Formula & Space group & System & Theory & Remark & Surface energy [J/m2] \\
\hline
Al5Ag6(401) surface & Cm & - & r2SCAN meta-GGA & - & 0.8 \\
As16S17(111) surface & P1 & - & r2SCAN+rVV10 & - & 0.2 \\
zinc-blende cuprous iodide(100) surface & - & a different cut & r2SCAN meta-GGA & may be polar & 1.0 \\
Na6MgCl8 & Fm-3m & (100) surface & r2SCAN meta-GGA & - & 0.2 \\
Cr3Si-type PtNb3(111) surface & - & - & r2SCAN meta-GGA & - & 2.6 \\
InAgI4(213) surface & I-4 & - & r2SCAN+rVV10 & - & 0.2 \\
SnPbS2(010) surface & Pmc2_1 & - & r2SCAN+rVV10 & - & 0.4 \\
MnCo5 & P-62m & (10-10) surface & r2SCAN meta-GGA & - & 1.9 \\
Mn3W2Si(10-12) surface & P6_3/mmc & - & r2SCAN meta-GGA & - & 2.8 \\
AuSr2N(010) surface & Cmcm & - & r2SCAN meta-GGA & - & 0.5 \\
Ir4Y3Ge13(110) surface & Pm-3n & - & r2SCAN meta-GGA & - & 1.1 \\
GaGe2Sb(114) surface & I-42d & - & r2SCAN+rVV10 & - & 0.9 \\
SnNa4O3(11-1) surface & Cc & - & r2SCAN meta-GGA & may be polar & 0.6 \\
Ni7As & Fm-3m & (111) surface & r2SCAN meta-GGA & - & 1.7 \\
MnK6S4(21-30) surface & P6_3mc & - & r2SCAN meta-GGA & - & 0.3 \\
monoclinic yttrium oxide hydroxide(001) surface & - & - & r2SCAN+rVV10 & - & 0.6 \\
spinel Cu2GeO4 & I41/amd & (112) surface & r2SCAN meta-GGA & - & 1.2 \\
Ta2V3B6 & Cmmm & (101) surface & r2SCAN meta-GGA & - & 3.2 \\
Na2AuBi & Cmcm & (310) surface & r2SCAN meta-GGA & - & 0.4 \\
Fe7Mn2(0001) surface & P-3m1 & - & r2SCAN meta-GGA & - & 2.3 \\
Al2BeSiN4(111) surface & I-42m & - & r2SCAN meta-GGA & may be polar & 3.3 \\
chalcopyrite LISe(102) surface & - & - & r2SCAN+rVV10 & - & 0.6 \\
Sn4Zr5(30-34) surface & P6_3/mcm & - & r2SCAN meta-GGA & - & 1.4 \\
Ni3Ti7(21-31) surface & P6_3mc & ISPIN = 1 & r2SCAN meta-GGA & - & 2.1 \\